## (11-20) hcp Y surface in P6₃/mmc, hexagonal, 3.6 Å film
DFT-PBEsol results
mean distance to the nearest neighbour: 3.372 Å
distance between the film's outermost nuclei: 1.850 Å
shortest distance between two atoms: 3.372 Å

## (11-20) trigonal Si₅C surface in P3m1, trigonal, 3.6 Å film
DFT-PBEsol results
electron affinity: 4.3 eV

## monoclinic Ga₂B₄GeP₅ in Cm, monoclinic, middle pair
MACE-MPA-0 (machine-learned potential) results
interaction energy of the pair (negative for attraction): -0.026 eV

## Ge2STe in Cm, (010) surface, 4.0 Å film
DFT-HSE06 results
electron affinity: 3.8 eV

## trigonal Ga₂SeS in P3m1, trigonal, two-dimensional structure, 1 layer
PBE+D3(BJ) results
remark: doubtful
ionization potential: 6.2 eV

## monoclinic GaAlIn₂O₆ in Cm, monoclinic
DFT-PBEsol results
mean distance from Ga to its 4 nearest neighbours: 1.881 Å
mean distance from Al to its 4 nearest neighbours: 1.928 Å

## CoNi3Si8 in Pmmm, neutral Si vacancy (next to 4 Ni), 24-atom cell
PW91 results
density of states within about 0.4 eV of the Fermi level: 0.286 states/eV per atom

## tetragonal NbMnLiO₄ in P4₃22, tetragonal
DFT-r2SCAN results
calculated widest gap near the Fermi level: 2.029 eV
calculated gap between filled and empty levels: 2.029 eV

## (010) orthorhombic TiSiO₄ surface in Cmmm, orthorhombic, 12.5 Å film
DFT-PBE results
electron affinity: 6.5 eV

## (001) fcc Au surface, 10.3 Å film
DFT-r2SCAN results
mean distance to the nearest neighbour: 2.910 Å
distance between the film's outermost nuclei: 8.221 Å
shortest distance between two atoms: 2.905 Å

## rhombohedral Zn₃MgO₄ in R3m, rhombohedral, V(Zn)⁰ defect (site 3 of 3), 32-atom cell
optB88-vdW results
net spin moment of the cell: 1.987 μB
largest spin moment on one atom: 0.428 μB

## In2Al2N3P in Cm, (010) surface, 3.5 Å film
DFT-r2SCAN results
calculated band gap: 2.3 eV